## trisilylamine adsorbed on hydroxylated monoclinic HfO2(001), with 7.6 bridging OH per nm², coverage 0.95 per nm², intact
RPBE-D3//r2SCAN+rVV10 results
remark: not checked against measurements
electronic adsorption energy ΔE_ads, exothermic negative: -0.55 eV

## InMe3 adsorbed on GaN(0001), with H on three in four of the top Ga atoms, molecular adsorption, coverage 0.95 nm⁻²
rev-vdW-DF2//r2SCAN+rVV10 results
remark: not checked against measurements; the slab has an unscreened polarization field; at best metastable, as a reacted form is lower in r2SCAN+rVV10; a bond of the surface opens
electronic adsorption energy ΔE_ads, exothermic negative: -1.02 eV

## H2O adsorbed on Ru(0001) precovered with 5.9 C2H5 per nm², 1.02 nm² cell
r2SCAN+rVV10//rev-vdW-DF2 results
remark: the same calculation in rev-vdW-DF2 missed its lab check on clean surfaces
adsorbate binding energy (negative = attractive): -0.24 eV

## HCl on Si-terminated CoSi2(111) with 10.8 H atoms per nm² preadsorbed, cell cross-section 1.12 nm^2
RPBE//rev-vdW-DF2 results
remark: the same calculation in rev-vdW-DF2 missed its lab check on clean surfaces
adsorbate binding energy (negative = attractive): 0.02 eV
change in E_ads with respect to the pristine surface (positive = less strongly bound): 0.02 eV